a regular O atom near the interface of SiO2 on the polar faces of 4H-SiC, 0.9 Å into the amorphous SiO2 from interface 1, the Si face, (0001), of 4H-SiC against SiO2, total charge +1, reaction: H in a bond of the channel → H on the interface's O; HISS + transition-state theory with a kT/h prefactor (remark: one path at one site in one model; the reactants have a lower arrangement; not checked against measurements); log10 of the ZPE-corrected forward rate constant in s⁻¹ at 125 °C 6.6; log10 of the ZPE-corrected forward rate constant in s⁻¹ at 400 °C 9.4